LiBaLaBr$_6$ (P-31c); r2SCAN+rVV10; quadrupole coupling size (Ba) 0.438 MHz; highest NQR line (Ba) 0.219 MHz; field gradient Vzz (La) 1.71 ×10²¹ V/m²; field gradient's asymmetry (La) 0.00; quadrupole coupling size (La) 8.51 MHz; highest NQR line (La) 1.82 MHz